Calculations on the (100) tetragonal Ni<sub>2</sub>AuZn surface in I-4m2, tetragonal (3.7 Å film) with DFT (r2SCAN) (remark: doubtful: it includes the strain energy of another functional's geometry) yield a surface energy of 1.6 J/m2.
With DFT-PBEsol, we obtain for the (001) tetragonal YZr<sub>2</sub>N<sub>3</sub> surface in I4/mmm, tetragonal (20.9 Å film) a surface energy of 1.7 J/m2.
Calculations on the (11-20) surface of Cd4ZnSTe4 in R3m (6.6 Å film) with DFT (LDA) (remark: doubtful: it includes the strain energy of another functional's geometry) yield a surface energy of 0.4 J/m2.
With hybrid DFT (HSE06), we obtain for the (110) monoclinic SrSbS<sub>2</sub>I surface in P2<sub>1</sub>/m, monoclinic (12.6 Å film) (remark: doubtful: the cells may differ in a second way, such as a distortion that only some of them made, so their differences needn't come from the stated change) a surface energy of 0.1 J/m2.
Calculations on the (010) monoclinic GaAl<sub>3</sub>N<sub>2</sub>P<sub>2</sub> surface in Cm, monoclinic (3.5 Å film) with DFT (r2SCAN) yield a surface energy of 0.4 J/m2.
Calculations on the (10-11) rhombohedral Au<sub>2</sub>AgSn<sub>4</sub> surface in R-3m, rhombohedral (3.9 Å film) with PET-MAD-S 1.6 (machine-learned potential) yield a surface energy of 0.4 J/m2.
With DFT (r2SCAN), we obtain for the (100) tetragonal Pd<sub>2</sub>Ni surface in I4/mmm, tetragonal (6.8 Å film) a surface energy of 1.9 J/m2.
Calculations on the (010) monoclinic Ga<sub>6</sub>P<sub>2</sub>As<sub>3</sub>Sb surface in Cm, monoclinic (12.0 Å film) with hybrid DFT (HSE06) yield a surface energy of 0.6 J/m2.
With DFT-PBEsol, we obtain for the (110) monoclinic ordered Ta<sub>0.6</sub>Nb<sub>0.4</sub>W surface in P2/m, monoclinic (4.7 Å film) a surface energy of 3.4 J/m2.
With DFT-PBEsol, we obtain for the (001) orthorhombic Ti<sub>5</sub>Ru<sub>6</sub>Al surface in Immm, orthorhombic (6.4 Å film) a surface energy of 3.0 J/m2.
Calculations on the (100) tetragonal Cs<sub>2</sub>NiBr<sub>5</sub> surface in I4mm, tetragonal (18.8 Å film) with r2SCAN+rVV10 (remark: doubtful: it includes the strain energy of another functional's geometry) yield a surface energy of 0.2 J/m2.
With hybrid DFT (HSE06), we obtain for the (010) orthorhombic Ba<sub>2</sub>AuSe surface in Pmmn, orthorhombic (13.1 Å film) (remark: doubtful: it includes the strain energy of another functional's geometry) a surface energy of 0.3 J/m2.
Calculations on the (110) tetragonal MoRhPt surface in I4mm, tetragonal (7.7 Å film) with MACE-MPA-0 (machine-learned potential) yield a surface energy of 2.5 J/m2.
Calculations on the (100) triclinic VO<sub>2</sub> surface in P-1, triclinic (4.6 Å film) with hybrid DFT (HSE06) (remark: doubtful: it includes the strain energy of another functional's geometry) yield a surface energy of 1.0 J/m2.
With BEEF-vdW, we obtain for the (010) surface of Be2ZnSe3 in Cc (11.3 Å film) (remark: doubtful: it includes the strain energy of another functional's geometry) a surface energy of 0.5 J/m2.
Calculations on the (110) tetragonal Rh<sub>8</sub>Ni surface in I4/mmm, tetragonal (16.9 Å film) with HSE03 (remark: doubtful: it includes the strain energy of another functional's geometry) yield a surface energy of 2.5 J/m2.
With PBEsol+SOC, we obtain for the (110) cubic TiRuFeGe surface in F-43m, cubic (4.2 Å film) (remark: doubtful: it includes the strain energy of another functional's geometry) a surface energy of 2.3 J/m2.
With r2SCAN+SOC, we obtain for the (100) orthorhombic CaPdBi surface in Pnma, orthorhombic (14.8 Å film) (remark: doubtful: it includes the strain energy of another functional's geometry) a surface energy of 0.8 J/m2.
With rev-vdW-DF2, we obtain for the (10-10) surface of HfCu2Al in P63/mmc (3.6 Å film) (remark: doubtful: it includes the strain energy of another functional's geometry) a surface energy of 2.3 J/m2.
With DFT (LDA), we obtain for the (010) orthorhombic In<sub>2</sub>Ga<sub>3</sub>AsSb<sub>4</sub> surface in Imm2, orthorhombic (6.6 Å film) (remark: doubtful: it includes the strain energy of another functional's geometry) a surface energy of 0.7 J/m2.
Calculations on the (110) tetragonal ordered PbSe<sub>0.5</sub>Te<sub>0.5</sub> surface in I4<sub>1</sub>/amd, tetragonal (8.9 Å film) with hybrid DFT (HSE06) yield a surface energy of 0.2 J/m2.
With DFT-PBEsol, we obtain for the (110) surface of Pt5PdCu4 in P4/mmm (7.7 Å film) a surface energy of 2.1 J/m2.
With HSE12s, we obtain for the (110) surface of Ba5Zn4Ga in P4/mmm (8.5 Å film) (remark: doubtful: it includes the strain energy of another functional's geometry) a surface energy of 0.4 J/m2.
With vdW-DF-C09, we obtain for the (11-20) rhombohedral Sc<sub>4</sub>Au<sub>2</sub>AgGa surface in R-3m, rhombohedral (11.9 Å film) (remark: doubtful: it includes the strain energy of another functional's geometry) a surface energy of 1.6 J/m2.